Calculated properties

We ran MACE-MPA-0 (machine-learned potential) on CdSnSb2 in I-42d and found that its isotropic shear modulus μ (Hill approximation) is 11.58 GPa, its Young's modulus (Voigt–Reuss–Hill average) is 31.68 GPa, its c11 is 50.30 GPa, its c12 is 35.76 GPa, its c13 is 34.91 GPa and its c33 is 47.68 GPa.

We ran BLYP on the VZrS4 (010) surface in Pc, No. 7 (slab thickness = 18.1 Å) and found that its work function is 4.84 eV.

When Sc on the Ba site (ScBa) in cubic perovskite MoBaO3 (x_Sc = 14.3%) is calculated with DFT (r2SCAN) (remark: doubtful: the cell's symmetry or starting geometry may have kept it from a lower structure), the cell parameter a is 4.017 Å, the ⟨d⟩ from the doped site to its 12 NNs is 2.755 Å and the lattice volume change on a per-atom basis is -1.603 %.

When ZrBrCl in P21/m is calculated with rVV10, the lowest q = 0 optical phonon frequency ν_opt (minus sign if imaginary) is 103.9 1/cm.

We ran DFT (r2SCAN) on the WPdP2 (10-10) surface in P63/mmc, No. 194 (slab thickness = 11.8 Å) and found that its avg. NN distance rNN is 2.426 Å, its extent of the slab's atomic coordinates along the surface normal is 11.14 Å and its min. internuclear distance is 2.390 Å.

When the (110) surface of FeNi5 in P4/mmm (5.2 Å film) is calculated with DFT (LDA), the work function is 4.89 eV.

When the V2Ti2C3 (001) surface in C2/m, No. 12 (slab thickness = 9.9 Å) is calculated with DFT (r2SCAN) (remark: doubtful: the cells may be in different spin or electronic states, so their differences needn't come from the stated change), the density of electronic states g(E) within roughly 0.2 eV on either side of the Fermi level is 0.371 states/eV per atom.

We ran DFT (PBEsol) on Mo8Cr in I4/mmm and found that its density of electronic states g(E) within roughly 0.4 eV on either side of the Fermi level is 0.698 states/eV per atom.

When Sc substituting for Zr in Hf2ZrRhAu2Al3 in Amm2 (1 in 4) is calculated with DFT (r2SCAN), the cell parameter a is 4.113 Å, the b-axis lattice constant is 11.63 Å, the unit cell dimension c is 6.699 Å, the ⟨d⟩ from the doped site to its 11 NNs is 3.021 Å and the lattice volume change on a per-atom basis is -0.059 %.

When Ba2LaAg6 in P6/mmm is calculated with MACE-MPA-0 (machine-learned potential), the c44 is 14.71 GPa, the Hill-averaged Poisson ratio is 0.323, the longitudinal wave velocity of the polycrystalline aggregate is 2.762 km/s, the polycrystalline shear wave velocity is 1.411 km/s and the elastic-constant Debye temperature TD is 154.0 K.

When In2SnMoO8 in Cmmm is calculated with WC, the volume per atom is 12.6 Å^3/atom.

When Ge on the O site (GeO) in lime (CaO) (x_Ge = 6.25%) is calculated with DFT (PBEsol), the cell spin magnetic moment is 2 Bohr magnetons and the largest atomic spin magnetic moment is 0.791 Bohr magnetons.

When Al on the Si site (AlSi) in Co3Si2 in P-3m1, No. 164 (on 1 of 12 sublattice sites) is calculated with r²SCAN+SOC, the density of electronic states g(E) within roughly 0.4 eV on either side of the Fermi level is 0.480 states/eV per atom.

We ran PET-MAD-S 1.6 (machine-learned potential) on PtTl2Cl4Br2 in I4/mmm, No. 139 and found that its isotropic shear modulus μ (Hill approximation) is 7.85 GPa, its Young's modulus (Voigt–Reuss–Hill average) is 20.42 GPa, its c11 is 27.57 GPa, its c12 is 7.68 GPa, its c13 is 14.41 GPa and its c33 is 26.41 GPa.

We ran SCAN+rVV10 on Au2Ag3 in R-3m and found that its density of electronic states g(E) within roughly 0.2 eV on either side of the Fermi level is 0.259 states/eV per atom.

When Bi2CdMgLi2 in P-4m2, No. 115 is calculated with hybrid DFT (HSE06), the calculated largest energy gap near the Fermi level is 0.338 eV and the calculated highest occupied to lowest unoccupied eigenvalue gap is 0.338 eV.